amorphous Ga-Zn mixed oxide with a molar Ga-to-Zn ratio of 1:1, O atom (bonded to 1 Ga and 2 Zn; 3.73 Å from the defect) at interstitial H (charge -1; as a hydroxyl; nearest metals Ga at 2.2 Å, Ga at 2.4 Å, Zn at 2.4 Å, Zn at 2.6 Å and Zn at 2.7 Å) / LAK on r²SCAN geometries (remark: such values missed their lab check; a learned potential made the glass; metals trap two of the electrons, and in HSE06 such forms are almost never as stable as charge +1; includes a lasting rearrangement of the glass) / C_Q(¹⁷O) 4.46 MHz
amorphous In-Ga mixed oxide with a molar In-to-Ga ratio of 3:1, O atom (neighbours Ga at 1.82 Å (which has 4 O), In at 2.10 Å (6 O), In at 2.21 Å (6 O); 2.4 Å from the defect) at interstitial H (charge -1; as H on metal; nearest metals In at 1.8 Å, In at 2.0 Å, Ga at 2.4 Å, In at 2.9 Å and In at 3.5 Å) / r2SCAN meta-GGA (remark: such values missed their lab check; a learned potential made the glass; usually not the lowest form at this charge; includes a lasting rearrangement of the glass) / C_Q(¹⁷O) 5.44 MHz / asymmetry η$_Q$ of the quadrupole coupling tensor 0.51